Computed values

Crystal	Symmetry	Method	Result
CaYAsSe	#160	r2SCAN+rVV10	ab-plane hole mass 0.45 m_e; m*h,∥c 0.64 m_e
C30H22Cl4CuN8O4	#2	r2SCAN+rVV10	hole effective mass at 17° from [1−10] 49 m_e
NiCr3(PO4)4	#6	r2SCAN+U	hole mass along the b-axis 8.4 m_e; m*h,∥c 9.5 m_e; hole effective mass along a 24 m_e
C5H16ClN2O4PPd	#2	r2SCAN+rVV10	hole effective mass at 23° from [110] 6.4 m_e; hole effective mass at 17° from [1−10] 17 m_e
NaYb2OsO6	#31	r²SCAN	hole effective mass along a 3.5 m_e; m*h,∥c 4.5 m_e; hole mass along the b-axis 4.8 m_e
Rb3CuHg2Cl8	#164	r2SCAN+rVV10	ab-plane hole mass 1.8 m_e; m*h,∥c 32 m_e
SrWO4	P21/c	r²SCAN	hole effective mass at 14° from the a* axis 7.0 m_e; hole mass along the b-axis 12 m_e; hole effective mass at 14° from the c axis 24 m_e
Rb2CdCl3F	#71	r2SCAN+rVV10	hole mass along the b-axis 0.63 m_e; hole effective mass along a 8.4 m_e; m*h,∥c 35 m_e